## Y-doped, O-deficient anatase TiO2 (2 Y_Ti + 1 V_O in 24 f.u.), most stable configuration found, fully relaxed, Pm symmetry, ideal anatase axes, a ≤ b
DFT (LDA) results
remark: the same calculation in PBEsol on the r2SCAN+rVV10 structure missed its lab check
a-axis high-frequency permittivity ε_∞: 6.23
ε_∞ (E ∥ b): 6.49
ε_∞ (E ∥ c): 5.86

## periodic (101) heterostructure of rutile-structured TiO2 and HfO2, Pc phase at zero stress, repeating sequence of 1 and 3 cation layers, referred to the undistorted rutile axes
DFT (LDA) results
remark: the same calculation in PBEsol on the r2SCAN+rVV10 structure missed its lab check
a-axis high-frequency permittivity ε_∞: 5.04
ε_∞ (E ∥ b): 5.13
ε_∞ (E ∥ c): 5.75

## perovskite-type SrZrO3 co-doped on the Zr sublattice with 1 Al and 1 Ta per 8 formula units, stress-free P-1 structure, most stable ordering found, pseudocubic frame with a ≤ b ≤ c
DFT (LDA) results
remark: the same calculation in PBEsol on the r2SCAN+rVV10 structure missed its lab check
a-axis high-frequency permittivity ε_∞: 4.63
ε_∞ (E ∥ b): 4.63
ε_∞ (E ∥ c): 4.65

## BaZrO3 perovskite (2 Ga_Zr + 1 O vacancy per 8 f.u.), most favourable arrangement found, vanishing stress tensor, Amm2, pseudocubic setting with a ≤ b ≤ c
DFT (LDA) results
remark: the same calculation in PBEsol on the r2SCAN+rVV10 structure missed its lab check
a-axis high-frequency permittivity ε_∞: 4.85
ε_∞ (E ∥ b): 4.85
ε_∞ (E ∥ c): 4.73

## perovskite BaTiO3 with 2 Gd for Ba and 1 Ba vacancy in 8 formula units, lowest arrangement found, stress-free, space group P4mm, pseudocubic axes a ≤ b ≤ c
PBEsol on r2SCAN+rVV10 geometries results
remark: this method missed its lab check; functionals give different forms of the perovskite cell
a-axis high-frequency permittivity ε_∞: 5.96
ε_∞ (E ∥ b): 5.96
ε_∞ (E ∥ c): 5.07

## perovskite (SrZrO3)_8 containing 1 Zr-site Ta and 1 O-site N, lowest-energy configuration found, zero stress, space group P1, pseudocubic axes with a ≤ b ≤ c
DFT (LDA) results
remark: the same calculation in PBEsol on the r2SCAN+rVV10 structure missed its lab check
a-axis high-frequency permittivity ε_∞: 4.77
ε_∞ (E ∥ b): 4.79
ε_∞ (E ∥ c): 5.02

## periodic (101) heterostructure of rutile-structured TiO2 and GeO2, 2/2 cation-layer sequence, stress-free, sp. gr. P21/c, ideal rutile axis convention
DFT (PBEsol) results
remark: the same calculation in PBEsol on the r2SCAN+rVV10 structure missed its lab check
a-axis high-frequency permittivity ε_∞: 5.49
ε_∞ (E ∥ b): 5.65
ε_∞ (E ∥ c): 6.28

## a (100) superlattice of rutile TiO2 and SnO2, 7 and 1 cation planes in turn, stress-free, space group P2/m, the ideal rutile cell's axes
PBEsol on r2SCAN+rVV10 geometries results
remark: this method missed its lab check; the rutile cell can't hold a distortion that may lower it
a-axis high-frequency permittivity ε_∞: 6.80
ε_∞ (E ∥ b): 6.96
ε_∞ (E ∥ c): 8.25